First-principles data

fluorinated hexagonal (wurtzite) ZnO(10-10) with a surface F density of 11.9 nm⁻², surface Zn atom (bonded to O and 2 F, and to F of the adsorbate; 0.8 Å below the adsorbate-free surface's top heavy atom) beside reacted F2 (split into 2 × F (on Zn)), surface coverage 0.75 nm⁻²
functional: PBEsol ΔSCF on r2SCAN+rVV10 geometries
remark: its lab check passed, but had no case like this; the surface is metastable, as it has a lower form; other products may be lower
Zn 2p3/2 chemical shift referenced to the substrate's own Zn 2p3/2 line: 0.39 eV

aqueous reduction [WOCl(OH)2(H2O)2] + H⁺ + e⁻ → [WCl(OH)3(H2O)2]
functional: PBE0-D3(BJ)/SMD//B3LYP-D4 with no outer waters
remark: the same calculation in ωB97M-V/SMD missed its lab check; the method's mean absolute error on like measurements is 0.38 V
standard electrode potential relative to the standard hydrogen electrode (SHE): -0.64 V